First-principles data

orthorhombic Ca2Zn4AlGa3 (C222) / DFT-LDA / formation enthalpy: -0.36 eV/atom